When a surface Ni atom (bonded to 4 Si, and to In of the adsorbate; 0.1 Å below the adsorbate-free surface's top heavy atom; one of 2 alike) beside reacted InMe3 (split into CH3In (on Ni and Si) and 2 × CH3 (on Si)) on clean NiSi(010) (Pnma setting, b the shortest axis) (coverage = 0.89/nm2) is calculated with PBEsol ΔSCF on r2SCAN+rVV10 geometries (remark: its lab check passed, but had no case like this; the thin slab distorts; the surface is metastable, as it has a lower form; other products may be lower), the Ni 2p3/2 CLS relative to the substrate component is -0.82 eV.